Calculated properties

DFT (PBEsol) run on WPd4 (I4/m) finished: lowest zone-centre optic mode frequency (negative when imaginary) = 129.0 cm-1
DFT (PBEsol) run on Ca2Mg3Zn (P63/mmc) finished: lowest zone-centre optic mode frequency (negative when imaginary) = 64.62 cm-1
rVV10 run on WMo2S5Te (Cm) finished: lowest zone-centre optic mode frequency (negative when imaginary) = 93.54 cm-1
DFT (PBEsol) run on Ti4CoSn (P4/mcc) finished: lowest zone-centre optic mode frequency (negative when imaginary) = 61.87 cm-1
DFT (PBEsol) run on RbKCdO2 (I4mm) finished: lowest zone-centre optic mode frequency (negative when imaginary) = 64.76 cm-1, orientationally averaged electronic relative permittivity ε_r,∞ = 3.251, zero-frequency electronic refractive index (directional average) = 1.803
rVV10 run on Hf2S3Te (Pm) finished: lowest zone-centre optic mode frequency (negative when imaginary) = 56.39 cm-1
DFT (PBEsol) run on Cd2In2O5 (R3m) finished: lowest zone-centre optic mode frequency (negative when imaginary) = 37.75 cm-1
PET-OMAD-S (machine-learned potential) run on TiAgCuAl (P4mm) finished: lowest zone-centre optic mode frequency (negative when imaginary) = 116.3 cm-1
SevenNet-0 (machine-learned potential) run on MgIr8 (I4/mmm) finished: lowest zone-centre optic mode frequency (negative when imaginary) = 23.99 cm-1
DFT (PBEsol) run on Ni5Si (P-62m) finished: lowest zone-centre optic mode frequency (negative when imaginary) = 147.5 cm-1
PET-OMat-S (machine-learned potential) run on TiNb2Mo (F-43m) finished: lowest zone-centre optic mode frequency (negative when imaginary) = 134.4 cm-1
DFT (PBEsol) run on Sr2P (Fd-3m) finished: lowest zone-centre optic mode frequency (negative when imaginary) = 56.95 cm-1
DFT (PBEsol) run on SrAu2Ag2 (I4/mmm) finished: lowest zone-centre optic mode frequency (negative when imaginary) = 66.61 cm-1
r2SCAN meta-GGA run on MgInBi (Pnma) finished: lowest zone-centre optic mode frequency (negative when imaginary) = 25.92 cm-1
DFT (PBEsol) run on CaCuAl (I4/mmm) finished: lowest zone-centre optic mode frequency (negative when imaginary) = 72.88 cm-1
MACE-MPA-0 (machine-learned potential) run on ScPdCu (Cmcm) finished: lowest zone-centre optic mode frequency (negative when imaginary) = 49.58 cm-1
DFT (PBEsol) run on Pd8AuIn2 (C2/m) finished: lowest zone-centre optic mode frequency (negative when imaginary) = 82.52 cm-1
PET-OMat-S (machine-learned potential) run on Ga2Al2N3P (R3m) finished: lowest zone-centre optic mode frequency (negative when imaginary) = 84.50 cm-1
MACE-MPA-0 (machine-learned potential) run on NiRhF6 (P312) finished: lowest zone-centre optic mode frequency (negative when imaginary) = 136.2 cm-1
SevenNet-0 (machine-learned potential) run on Pd3NiSb8 (R-3) finished: lowest zone-centre optic mode frequency (negative when imaginary) = 24.02 cm-1
DFT (PBEsol) run on GaAlSb2 (Pca21) finished: lowest zone-centre optic mode frequency (negative when imaginary) = 48.75 cm-1
r2SCAN meta-GGA run on MnNi3Zn2 (P-3m1) finished: lowest zone-centre optic mode frequency (negative when imaginary) = 85.44 cm-1
MACE-MPA-0 (machine-learned potential) run on La2PtAl (R3m) finished: lowest zone-centre optic mode frequency (negative when imaginary) = 70.76 cm-1
PET-MAD-S 1.6 (machine-learned potential) run on Mg2Pb3S3Se2 (R-3m) finished: lowest zone-centre optic mode frequency (negative when imaginary) = 33.98 cm-1
SevenNet-0+D3(BJ) (machine-learned potential) run on SnHgSe2 (R3m) finished: lowest zone-centre optic mode frequency (negative when imaginary) = -35.83 cm-1
DFT (PBEsol) run on TaV5W4 (P4/mmm) finished: lowest zone-centre optic mode frequency (negative when imaginary) = 39.68 cm-1
PET-OMat-S (machine-learned potential) run on SrNbIr (P4/nmm) finished: lowest zone-centre optic mode frequency (negative when imaginary) = 70.61 cm-1
DFT (PBEsol) run on IrPdSi2 (P21/m) finished: lowest zone-centre optic mode frequency (negative when imaginary) = 91.35 cm-1
MACE-MPA-0+D3(BJ) (machine-learned potential) run on SrZnO2 (R-3m) finished: lowest zone-centre optic mode frequency (negative when imaginary) = 124.7 cm-1
PET-OMat-S (machine-learned potential) run on AuAg2In (I-4m2) finished: lowest zone-centre optic mode frequency (negative when imaginary) = 67.30 cm-1
MACE-MPA-0 (machine-learned potential) run on WPtNi (I4mm) finished: lowest zone-centre optic mode frequency (negative when imaginary) = 93.72 cm-1
PET-OMAD-S (machine-learned potential) run on IrGe2 (Fm-3m) finished: lowest zone-centre optic mode frequency (negative when imaginary) = 168.5 cm-1